Calculated properties

(11-20)-oriented ScTe2Sb3Se surface in R3m, No. 160, t_film = 4.2 Å by GGA-PBE => E_vac − EF 4.46 eV
HgSiCSe, neutral Si_Se in a sheet, in-plane strain εxx = εyy = +1.5%, 36 atoms per cell by WC (remark: doubtful) => E_vac − EF 4.44 eV
(11-20)-oriented InBPAs surface in P3m1, No. 156, t_film = 5.6 Å by PBEsol+D3(BJ) => E_vac − EF 4.96 eV
α-MoSi2 in I4/mmm, (001) surface, 7.8 Å film by GGA-PBE => E_vac − EF 4.43 eV [measured: MoSi2 (I4/mmm): work function = 4.73 eV]
PbSnSe2Te, neutral Se_Te in a sheet, 35 atoms per supercell by GGA-PBE (remark: doubtful) => E_vac − EF 5.36 eV
PtNiSi2 in Pmc21, (010) surface, 11.6 Å film by GGA-PBEsol => E_vac − EF 4.76 eV
damiaoite (PtIn2), (111) slab, t_film = 3.7 Å by GGA-PBE => E_vac − EF 3.89 eV
CaN2, thin (100)-oriented layer, thickness ≈ 9 Å, Sr substituted for the outermost Ca by DFT-LDA => E_vac − EF 1.86 eV
NiFe in Pmmn, (100) surface, 5.0 Å film by DFT-LDA => E_vac − EF 4.08 eV
Ta2C, thin (10-10)-oriented layer, thickness ≈ 8 Å, V substituted for the outermost Ta by GGA-PBEsol => E_vac − EF 3.43 eV
(111)-oriented PtCu3 surface in Pm-3m, No. 221, t_film = 8.6 Å by WC => E_vac − EF 5.00 eV
(110)-oriented CsCl-type MgLi surface, t_film = 4.8 Å by GGA-PBEsol => E_vac − EF 3.24 eV
MgSc2Al, thin (110)-oriented layer, thickness ≈ 7 Å, Ag substituted for the outermost Mg by GGA-PBE => E_vac − EF 3.84 eV
(10-10)-oriented TiNb3Ru6Al2 surface in P-3m1, No. 164, t_film = 3.8 Å by GGA-PBEsol => E_vac − EF 4.31 eV
(110)-oriented W4Mo surface in C2/m, No. 12, t_film = 12.7 Å by r²SCAN => E_vac − EF 4.44 eV
Mo in Im-3m, (111) surface, 5.4 Å film by GGA-PBE => E_vac − EF 4.00 eV [measured: work function = 4.3 eV (single crystal, (111) face, thermionic emission)]
CrO2, thin (100)-oriented layer, thickness ≈ 9 Å, Se substituted for the outermost O by GGA-PBEsol => E_vac − EF 5.36 eV
AuCu5, thin (001)-oriented layer, t_film ≈ 13 Å, surface ∥ parent {111}_cubic, outermost Cu → Zn by r²SCAN => E_vac − EF 4.43 eV
Cu, (0001) film, about 13 Å thick by GGA-PBEsol => E_vac − EF 4.82 eV
(010)-oriented InAlBi2 surface in Amm2, No. 38, t_film = 6.0 Å by GGA-PBEsol => E_vac − EF 4.34 eV
Si2CGe in R3m, (11-20) surface, 7.1 Å film by GGA-PBE => E_vac − EF 4.67 eV
(110)-oriented Ta2W2Mo3 surface in C2/m, No. 12, t_film = 13.1 Å by r²SCAN => E_vac − EF 4.49 eV
TaZrN, (100) film, about 8 Å thick, with Hf for the outermost Zr by AM05 => E_vac − EF 3.47 eV
HfPtSe3Te, isolated sheet by revPBE (remark: doubtful) => E_vac − EF 4.37 eV